{"compound": "In3Sb3SeS2Te6", "system": "sheet", "method": "PBEsol", "remark": "doubtful: the cell and its end members may not have kept one structure", "ΔE_mix vs. isostructural 2D InSbSeTe2 and 2D InSbSTe2 [meV per atom]": -0.562}